r²SCAN predicts that fluorine trapped by the silicon vacancy in ZrSi2 in Cmcm (lowest-energy Si site, F coordinated by 2 Zr and 3 Si) has a nearest F–Zr separation of 2.23 Å, a nearest F–Si separation of 2.81 Å and a distance from F to the nearest ideal Si lattice site (vacant) of 0.76 Å.